Simulation summary

Compound  Symmetry  Theory  Result
C6H13CdNO9  P21  r2SCAN+rVV10  hole mass (along b) 3.2 m_e; hole mass (normal to the bc plane) 8.4 m_e; hole mass (along c) 21 m_e
Ba2TiSi2O8  P4bm  r²SCAN  hole mass (in the ab plane) 2.7 m_e